## Al(CH3)2Cl(ads) on RuAl(110) with Al/Ru termination
rev-vdW-DF2 results
remark: some starts fell apart, so it may be short-lived
d(Al–Cl) in the adsorbate: 2.25 Å